Calculated properties

When Rb2HOBr (P21/m) (-1% uniaxial strain along [001]) is calculated with DSH, the theoretical band-gap energy is 7.58 eV.
In experiments on unstrained SnSe (Pnma), the band gap is 0.9 eV (approximate). We ran HSE06 hybrid DFT on SnSe (P3m1) (+2.4% biaxial strain in the (0001) plane, other dimensions held) and found that its theoretical band-gap energy is 0.57 eV.
We ran r2SCAN+D3(BJ) on CSi<sub>7</sub> (P-4m2) (15 GPa) and found that its theoretical band-gap energy is 0.00 eV.
We ran HSE06 hybrid DFT on Al<sub>5</sub>As<sub>4</sub>N (Imm2) and found that its theoretical band-gap energy is 0.56 eV.